- Ca2SnGe in Amm2, (010) surface, 7.1 Å film: optB88-vdW (remark: doubtful) work function 2.96 eV
- tetragonal FeNiS2Tl in I-4m2, (1 0 0) surface plane, d_slab = 3.7 Å: DFT-PBEsol (remark: not the ground state) work function 4.66 eV
- AgCo, film, in (11-20) orientation,, approximately 8 Å thick, with Al on the outermost Ag sites: DFT-PBEsol work function 4.32 eV
- orthorhombic GeNiPd in Amm2, (0 1 0) surface plane, d_slab = 5.5 Å: DFT-r2SCAN work function 4.66 eV
- trigonal Al2GaNi2 in P3m1, (11-20) surface plane, d_slab = 8.0 Å: DFT-PBEsol work function 4.78 eV
- SrAg4Sb2 in R-3m, (10-10) surface, 5.4 Å film: DFT-PBEsol work function 4.07 eV
- cubic CoCu2 in Fm-3m, (3 1 1) surface plane, d_slab = 4.9 Å: DFT-r2SCAN (remark: doubtful: the cells may differ in a second way, such as a distortion that only some of them made, so their differences needn't come from the stated change) work function 4.24 eV
- trigonal In3Ni2 in P-3m1, (0001) surface plane, d_slab = 16.1 Å: r²SCAN+SOC work function 4.30 eV
- orthorhombic AuNiSn8 in C222, (0 1 0) surface plane, d_slab = 22.8 Å: DFT-r2SCAN work function 4.13 eV
- tetragonal CoFe2Mn in P4/mmm, (1 1 0) surface plane, d_slab = 3.9 Å: DFT-PBEsol work function 4.88 eV
- FeNiB2 in Pmn21, (010) surface, 15.6 Å film: DFT-PBE (remark: doubtful) work function 4.46 eV
- orthorhombic HfPtSi in Pnma, (0 1 0) surface plane, d_slab = 7.7 Å: DFT-PBEsol work function 4.63 eV
- Ni3Sn in Pmmn, (100) surface, 6.4 Å film: DFT-PBE work function 4.73 eV
- rhombohedral CuLaO3, (11-20) surface plane, d_slab = 11.0 Å: DFT-r2SCAN (remark: doubtful: the cells may differ in a second way, such as a distortion that only some of them made, so their differences needn't come from the stated change) work function 6.08 eV
- monoclinic Mo4W3 in C2/m, (1 1 0) surface plane, d_slab = 8.6 Å: optB88-vdW work function 4.60 eV
- Fe3Co in Cmmm, (010) surface, 8.1 Å film: DFT-PBE work function 4.83 eV
- tetragonal AlCu2Mo in P4/mmm, (1 1 0) surface plane, d_slab = 5.9 Å: DFT (LDA) work function 4.79 eV
- trigonal Co2NiSi6 in P-3m1, (11-20) surface plane, d_slab = 7.5 Å: DFT-PBEsol work function 5.06 eV
- FeCoB2 in Amm2, (010) surface, 7.2 Å film: DFT-PBE work function 4.79 eV
- CsCl-type TiZn, (1 1 0) surface plane, d_slab = 4.4 Å: DFT-PBEsol work function 4.41 eV
- monoclinic Al2CHf6N in C2/m, (1 1 0) surface plane, d_slab = 9.5 Å: revPBE work function 2.71 eV
- tetragonal BCo2 in I4/mcm, (1 0 1) surface plane, d_slab = 6.4 Å: DFT (LDA) work function 5.10 eV
- tetragonal BiPPd2Sr in I4mm, (1 1 0) surface plane, d_slab = 6.6 Å: r²SCAN+rVV10 work function 3.63 eV
- NbC in P63/mmc, (10-10) surface, 10.7 Å film: DFT-PBEsol work function 3.60 eV; vs measured: NbC (Fm-3m): work function = 3.8 eV
- beta-MoSi2 in P6222, (11-20) surface, 8.4 Å film: DFT-HSE06 work function 4.30 eV; vs measured: MoSi2 (I4/mmm): work function = 4.73 eV
- MgHg2 in I4/mmm, (110) surface, 8.3 Å film: DFT-PBEsol work function 3.40 eV
- trigonal Al2Ge2S5 in P-3m1, nanosheet, 2-layer-thick film: DFT-PBEsol work function 5.36 eV
- Al2MgSi2, film, in (11-20) orientation,, thickness: approx. 8 Å, indexing: ordered cell: DFT-PBEsol work function 4.28 eV
- RuP in Pnma, (100) surface, 11.0 Å film: DFT (LDA) work function 5.20 eV
- orthorhombic CGe2Si in Pmn21, (1 0 0) surface plane, d_slab = 6.2 Å: DFT (LDA) work function 4.47 eV
- tetragonal NbTaTe8 in P422, (1 0 0) surface plane, d_slab = 19.4 Å: DFT-PBE work function 4.60 eV
- CaCd3 in Pm-3m, (111) surface, 5.3 Å film: DFT-r2SCAN work function 3.59 eV